| Formula | Symmetry | System | Theory | Remark | Result |
|---|---|---|---|---|---|
| β-Ga2O3 | No. 12 | W_Ga center, 4i site, CN = 6 (O), mean d = 2.00 Å | G0W0 from r2SCAN + r2SCAN relaxation energies | spin-orbit coupling matters here, and is left out; less sure for a partly filled d or f shell; an unsure finite-size correction; the host's gap may be too narrow; not converged with the cell's size; not checked against measurements | transition level above valence band (+3/+2) 2.06 eV |
| Sr3Tl5 | Cmcm | r2SCAN structure, axes b < a < c | r2SCAN+SOC + Boltzmann transport with a constant mean free path | the same calculation in r2SCAN missed its lab check; a component's sign depends on the scattering that is assumed | ordinary weak-field Hall coefficient at 295 K (negative if electron-like) (field along a) 5.87 ×10⁻¹⁰ m³/C; ordinary weak-field Hall coefficient at 295 K (negative if electron-like) (field along b) 1.74 ×10⁻¹⁰ m³/C; ordinary weak-field Hall coefficient at 295 K (negative if electron-like) (field along c) 2.95 ×10⁻¹⁰ m³/C; ordinary weak-field Hall coefficient at 295 K (negative if electron-like) (averaged over directions) 3.52 ×10⁻¹⁰ m³/C |
| corundum (Al2O3) | - | V_O-C_O pair, charge 0, C1 symmetry, local vibrational mode: the highest of 2 | DFT-r2SCAN | its lab check passed, but had no case like this | harmonic wavenumber 1063 cm-1; harmonic wavenumber (¹³C in place of ¹²C at the defect's C) 1029 cm-1 |
| a-InZnO (In:Zn = 1:5) | - | O atom (neighbours Zn at 1.89 Å (which has 3 O), Zn at 1.94 Å (3 O), Zn at 1.99 Å (4 O), In at 2.23 Å (6 O); 3.45 Å from the defect) at an O vacancy (charge +2; the missing O was bonded to 4 Zn; nearest metals Zn at 2.1 Å, Zn at 2.5 Å, Zn at 2.6 Å, Zn at 2.7 Å and Zn at 3.7 Å) | DFT-r2SCAN | such values missed their lab check; a learned potential made the glass; includes a lasting rearrangement of the glass | quadrupole coupling C_Q of ¹⁷O 2.71 MHz; field-gradient asymmetry η 0.36 |
| amorphous In-Ga-Zn oxide (In:Ga:Zn = 5:1:3) | - | O atom (bonded to 4 In; to 3 In without the defect; 3.77 Å from the defect) at an O vacancy (charge +2; the missing O was bonded to 3 In; nearest metals In at 2.1 Å, In at 2.4 Å, In at 2.5 Å, Ga at 3.1 Å and Zn at 3.5 Å) | LAK on r2SCAN geometries | such values missed their lab check; a learned potential made the glass | quadrupole coupling C_Q of ¹⁷O -1.85 MHz |
| the reaction Ti(CH3CH(CH3)O)2* + H* → Ti(CH3CH(CH3)O)* + CH3CH(CH3)OH* on Al-terminated Al3Ti(110) | - | - | harmonic transition-state theory on RPBE//rev-vdW-DF2 | the saddle is only one stage's, and another may be higher; DFT didn't follow the whole path | log10 of the forward rate constant in s⁻¹ (200 °C, per site at unit coverages) -7.6; log10 of the forward rate constant in s⁻¹ (300 °C, per site at unit coverages) -3.9; log10 of the forward rate constant in s⁻¹ (400 °C, per site at unit coverages) -1.4; log10 of the backward rate constant in s⁻¹ (300 °C, per site at unit coverages) 4.8 |
| the gas-phase protolysis TiF4 + N2H4 → Ti(NH2NH)F3 + HF | - | - | CCSD(T)//ωB97X-D3(BJ) | the same calculation in ωB97M-V missed its lab check on transition metals' reaction enthalpies | reaction enthalpy at 298 K 34.7 kJ/mol |
| clean Si(001)-2×1 | - | reaction SnH4(g) → SnH3* + H* (dissociative adsorption) at neighbouring atoms of two dimers in one row (bare Ge and bare Ge), 2.36 nm² cell | r2SCAN+rVV10 | a state with two lone dangling bonds may have a lower, spin-polarized form | length of the new Sn-Ge bond in the product 2.60 Å; length of the new H-Ge bond in the product 1.53 Å |
| two-atom system of uncharged Ca and Tc in free space | - | different orbitals for different spins, lowest state found | scalar-relativistic r2SCAN | spin-contaminated, so the true ground state's may differ | net number of unpaired spins (2 Å apart) 3; net number of unpaired spins (2.2 Å apart) 3 |
| free-standing (100) slab of monoclinic (P21/c) HfO2 with 6 cation layers | - | adsorbate density 2 NH3/27 Å² on each face | LDA on r2SCAN+rVV10 geometries | not checked against measurements; sensitive to the arrangement of H | magnitude of the difference between its faces' vacuum levels 0.02 eV |
| β-Si3N4(0001) (NH2: 6.0/nm², NH: 6.0/nm²) | - | reaction N-SiH2I* + H → N-SiH2* + HI (ligand's removal by a hydrogen atom; following N-H* + SiH2I2 → N-SiH2I* + HI; the grafted Si is bonded to one NH of the surface), 1.50 nm² supercell | transition-state theory on HSE06-D3(BJ)//r2SCAN+rVV10 with a CCSD(T) cluster correction | not checked against measurements; the products lie above the transition state; the saddle may be that of another motion | log10 of the rate of crossing the barrier in s⁻¹ (from the gas at 1 Torr, per free site, 100 °C) 3.9; log10 of the rate of crossing the barrier in s⁻¹ (from the gas at 1 Torr, per free site, 200 °C) 4.4; log10 of the rate of crossing the barrier in s⁻¹ (from the gas at 1 Torr, per free site, 300 °C) 4.7; log10 of the rate of crossing the barrier in s⁻¹ (from the gas at 1 Torr, per free site, 400 °C) 5.0 |
| the gas-phase dissociative ionization e⁻ + InCl(OH)2 → InCl(OH) + OH⁺ + 2 e⁻ | - | - | B2GP-PLYP-D3(BJ)//ωB97X-D3(BJ) | not checked against measurements | thermochemical threshold energy at 0 K 16.40 eV |
| amidinate ligand loss from adsorbed Al(iPr-amd)Cl2 to give AlCl2* and iPr-amd* on the mixed Al–Ni termination of NiAl(110) | - | iPr-amd: N,N'-diisopropylacetamidinate | optB88-vdW//rev-vdW-DF2 | the same calculation in rev-vdW-DF2 missed its lab check | activation barrier from the adsorbed reactant 0.47 eV; energy of the transition state relative to the gas-phase reactant -0.87 eV |
| two-atom system of uncharged Cl and Hg in free space | - | lowest-energy state found, zero impact parameter, as a function of c.m. collision energy | scalar-relativistic ωB97M-V | not checked against measurements | distance of closest approach (at 1000 eV) 0.615 Å; distance of closest approach (at 3000 eV) 0.4308 Å |
| the reaction Ru(Cp)* → Ru(cyclo[CCHCHCHCH])* + H* on Ru(10-11) | - | - | harmonic transition-state theory on RPBE//rev-vdW-DF2 | - | log10 of the forward rate constant in s⁻¹ (200 °C) 0.8; log10 of the forward rate constant in s⁻¹ (300 °C) 2.8; log10 of the forward rate constant in s⁻¹ (400 °C) 4.2; log10 of the backward rate constant in s⁻¹ (300 °C, per site at unit coverages) 6.9 |
| clean Si(001)-2×1 | - | reaction Si2H6(g) → Si2H5* + H* (dissociative adsorption; Si2H5 goes to the C atom and H to the Si atom) at the two atoms of one dimer (bare Si and bare C), 2.36 nm² cell | r2SCAN+rVV10 | not checked against measurements | adsorption energy before reaction (negative if bound) -0.45 eV; reaction energy (from the separated reactants to the product) -2.43 eV |